First-principles data

formula	case	method	remark	log10 of the net rate per site in s⁻¹, ignoring competing reactions (150 °C)	log10 of the net rate per site in s⁻¹, ignoring competing reactions (250 °C)	log10 of the net rate per site in s⁻¹, ignoring competing reactions (350 °C)
amorphous HfO₂ surface with an OH density of 6.7 nm⁻²	reaction O-H* + Hf(NMe2)4 → O-Hf(NMe2)3* + HNMe2 (Hf(NMe2)4 = tetrakis(dimethylamido)hafnium) at a full inhibitor layer of hexanethiol (bound by HexSH + OH* → C6H13S* + H2O; 4.2 per nm²), less one molecule per cell,, surface cell area 1.19 nm², p = 10 Pa	transition-state theory on ωB97M-V//r2SCAN+rVV10	not checked against measurements; from a constrained structure, not a true saddle; one patch of a glass that a learned potential made; the separated products may be too high; the top may be a constrained point on the way into the layer; with estimated vibrations	-14.0	-12.4	-11.3